DFT results

orthorhombic ordered Cd0.75Zn0.25Te0.5Se0.5 (space group Cmm2), biaxial ε∥ = -0.5%, (010) plane / GGA-PBE / a: 8.841 Å / b-axis length: 8.984 Å / unit-cell edge length c: 6.253 Å / ρ_calc: 5.455 g/cm3 / mean nearest-neighbour (NN) spacing: 2.631 Å / minimum first-shell distance around Se: 2.521 Å
tetragonal ordered GaP0.25As0.75 (space group I-42m) / GGA-PBE / a: 5.685 Å / unit-cell edge length c: 11.37 Å / ρ_calc: 4.832 g/cm3 / mean nearest-neighbour (NN) spacing: 2.432 Å
SiGe3O8 (space group C2), -1.6% biaxial strain in the (010) plane / GGA-PBE / a: 7.070 Å / b-axis length: 7.229 Å / unit-cell edge length c: 7.075 Å / ρ_calc: 3.435 g/cm3 / mean nearest-neighbour (NN) spacing: 1.708 Å / minimum first-shell distance around Si: 1.633 Å
monoclinic ordered Sc0.5Ga0.5N (space group C2/m), biaxial ε∥ = +2%, (001) plane / GGA-PBE / a: 10.52 Å / b-axis length: 3.178 Å / unit-cell edge length c: 5.323 Å / ρ_calc: 5.410 g/cm3 / mean nearest-neighbour (NN) spacing: 2.145 Å / minimum first-shell distance around Sc: 2.145 Å
delta2-molybdenum mononitride, [0001] axis strained uniaxially by +1.5% / GGA-PBEsol / a: 2.815 Å / unit-cell edge length c: 5.725 Å / ρ_calc: 9.293 g/cm3 / mean nearest-neighbour (NN) spacing: 2.166 Å / minimum first-shell distance around N: 2.166 Å / longest N–X distance (X = first-shell neighbor): 2.166 Å [measured: unstrained MoN (hexagonal): density = 9.18 g/cm³ (theoretical density)]
monoclinic ordered Mn2Ga0.5Al0.5B2 (space group C2/m), biaxial ε∥ = +1.5%, (010) plane / GGA-PBE / a: 5.879 Å / b-axis length: 5.640 Å / unit-cell edge length c: 5.871 Å / ρ_calc: 6.339 g/cm3 / mean nearest-neighbour (NN) spacing: 2.028 Å / minimum first-shell distance around Ga: 2.375 Å
cubic tungsten hexachloride (WCl6) (space group Im-3m) / r²SCAN+rVV10 / a: 7.803 Å / ρ_calc: 2.772 g/cm3 / mean nearest-neighbour (NN) spacing: 2.289 Å / minimum first-shell distance around W: 2.289 Å / longest W–X distance (X = first-shell neighbor): 2.289 Å [measured: WCl6 (hexagonal): density = 3.52 g/cm³]
trigonal ordered Bi2Se0.5S0.5 (space group P-3m1) / r²SCAN+D3(BJ) / a: 4.162 Å / unit-cell edge length c: 23.96 Å / ρ_calc: 8.746 g/cm3 / mean nearest-neighbour (NN) spacing: 2.964 Å